Compound, Space group, System, Method, Result
ordered AlSb0.25As0.75, No. 215, -, DFT-r2SCAN, conduction-band effective mass 0.20 m_0
SnZrSr2O6, No. 87, "N_O (6-fold site), 8.33% N", HSEsol, calculated largest gap near EF 3.774 eV; net magnetic moment of the simulation cell (spin only) 1 μB; maximum site-projected spin moment 0.625 μB